We ran HSE06-D3(BJ)//r2SCAN+rVV10 on the reaction O-H* + CoCp2 → O-Co(C5H5)* + CpH (CoCp2 = bis(cyclopentadienyl)cobalt) on a-HfO₂ (6.7 OH/nm²) (1.19 nm² cell) (remark: not checked against measurements; its electronic state is in doubt; one patch of a glass that a learned potential made) and found that its reaction energy to the fully separated products, referenced to the separated reactants is -0.48 eV and its desorption energy E_des of the gas-phase product is -0.06 eV.
When the reaction Ru(EtCp)(NC4H4) → C11H12NRu* + H* (by C-H scission, on the surface's metal atoms; Ru(EtCp)(NC4H4) = (ethylcyclopentadienyl)(pyrrolyl)ruthenium) at a full inhibitor layer of bis(dimethylamino)dimethylsilane (bound by SiMe2(NMe2)2 → SiC4H12N* + C2H6N*; 1.1 per nm²), less one molecule per cell, on clean (100)-oriented TiN surface (1.78 nm² cell) is calculated with optB88-vdW//r2SCAN+rVV10 (remark: not checked against measurements; its electronic state is in doubt), the reaction energy before product desorption, relative to the separated reactants is -2.45 eV.
We ran r2SCAN+rVV10 on the reaction [C8H17S]* + MoCl5 → Cl* + [C8H17S]MoCl4* at a full inhibitor layer of 1-octanethiol (bound by OctSH → C8H17S* + ½ H2; 6.1 per nm²), less one molecule per cell, on bare W(110) surface (1.48 nm² cell) (remark: not checked against measurements) and found that its reaction energy before product desorption, relative to the separated reactants is -4.04 eV.
When the reaction [C7H5O2]* + Ru(EtCp)2 → EtCp* + [C7H5O2]Ru(EtCp) (Ru(EtCp)2 = bis(ethylcyclopentadienyl)ruthenium) at a full inhibitor layer of benzoic acid (bound by PhCOOH + OH* → C7H5O2* + H2O; 3.4 per nm²), less one molecule per cell, on a-SiO₂ (4.1 OH/nm²) (1.45 nm² cell) is calculated with HSE06-D3(BJ)//r2SCAN+rVV10 (remark: not checked against measurements; one patch of a glass that a learned potential made; the slab has a lower form), the reaction energy to the fully separated products, referenced to the separated reactants is 3.08 eV.
We ran optB88-vdW//r2SCAN+rVV10 on the reaction HfCp(NMe2)3 → Hf(C5H5)(NMe2)2* + NMe2* (HfCp(NMe2)3 = (cyclopentadienyl)tris(dimethylamido)hafnium) at a full inhibitor layer of (dimethylamino)dimethyl(octyl)silane (bound by SiMe2(nOct)(NMe2) → SiC12H28N* + ½ H2; 1.3 per nm²) on bare Cu(111) surface (1.48 nm² cell) (remark: not checked against measurements) and found that its reaction energy before product desorption, relative to the separated reactants is 1.37 eV.
We ran rev-vdW-DF2//r2SCAN+rVV10 on the reaction Hf(MeCp)2Me2 → HfC7H10* + C6H7* + CH3* (in which further bonds part too; Hf(MeCp)2Me2 = dimethylbis(methylcyclopentadienyl)hafnium) on bare Ru(0001) surface (1.57 nm² cell) (remark: not checked against measurements; other bonds change too) and found that its adsorbed-product state energy with respect to the isolated reactants (with annealing of the surface) is -3.84 eV.
We ran r2SCAN+rVV10 on the reaction MoF6 → MoF5* + F* at a full inhibitor layer of acetylacetone (enol) (bound by Hacac → C5H7O2* + ½ H2; 3.3 per nm²) on bare Mo(110) surface (1.54 nm² cell) (remark: not checked against measurements; a product has no bond to the surface, and might desorb) and found that its reaction energy before product desorption, relative to the separated reactants is -1.72 eV.
We ran optB88-vdW//r2SCAN+rVV10 on the reaction Ru(cymene)(chd·H)* + H2 → RuH(cymene)* + chd·H2 on β-Si3N4(0001) with 6.0 OH and 6.0 NH per nm², carrying the product of O-H* + Ru(cymene)(chd) → O-Ru(cymene)(chd·H)* (1.50 nm² cell) (remark: not checked against measurements; the slab has a lower form) and found that its reaction energy before product desorption, relative to the separated reactants is -0.26 eV, its reaction energy to the fully separated products, referenced to the separated reactants is 0.31 eV, its ΔE_rxn (separated reactants → separated products, surface annealed) is 0.17 eV and its desorption energy E_des of the gas-phase product is 0.57 eV.
We ran HSE06-D3(BJ)//r2SCAN+rVV10 on the reaction [C4H9O3P]H* + Ru(EtCp)2 → [C4H9O3P]Ru(EtCp)* + EtCpH (Ru(EtCp)2 = bis(ethylcyclopentadienyl)ruthenium) at a full inhibitor layer of butylphosphonic acid (bound by BuPO3H2 → PC4H10O3* + H*; 2.8 per nm²) on wurtzite-structure (B4) CoO(0001) with 5.7 bridging OH per nm², standing in for the native oxide of cobalt (1.40 nm² cell) (remark: not checked against measurements) and found that its reaction energy before product desorption, relative to the separated reactants is 0.65 eV.